First-principles data

WN2 [Fd-3m] was studied in DFT-r2SCAN, where its nearest-neighbour W–N distance equals 1.84 Å.
MoPt3 [Pmmn] was studied in DFT-r2SCAN, where its nearest-neighbour Mo–Pt distance equals 2.73 Å and its dNN(Pt–Pt) equals 2.73 Å.
Within r2SCAN shifted to the HSE06 gap+SOC, K2LiIrH6 [P-3m1] is found to have a refractive index in the long-wavelength limit of 1.74, an ion-clamped dielectric constant of 3.04, a n at 589 nm of 1.78, an optical anisotropy Δn in the long-wavelength limit of 0.046, a birefringence Δn at 589 nm of 0.053 and a Vd of 29.
Mg2HF3 [Amm2] was studied in r2SCAN shifted to the HSE06 gap, where its refractive index in the long-wavelength limit equals 1.46, its ion-clamped dielectric constant equals 2.13, its n at 589 nm equals 1.47, its optical anisotropy Δn in the long-wavelength limit equals 0.045, its birefringence Δn at 589 nm equals 0.048 and its Vd equals 64.
Within r2SCAN shifted to the HSE06 gap+SOC, KGaPo2 [I4/mcm] is found to have an ordinary refractive index at 589 nm of 2.74 and a n (E ∥ c, λ = 589 nm) of 3.60.
Au2O3 [Fdd2] was studied in DFT-r2SCAN, where its single-crystal elastic constant C44 equals 48.3 GPa, its single-crystal elastic constant C55 equals 36.9 GPa and its single-crystal elastic constant C66 equals 66.4 GPa.
Within DFT-r2SCAN, Tl4Pa3SbO12 [Im-3m] is found to have a volume of 16 Å³ per atom.
Within r2SCAN+rVV10, KZnAs [P-6m2] is found to have an effective mass of holes in the a–b plane of 0.28 m_e and a mh* (∥ c) of 7.5 m_e.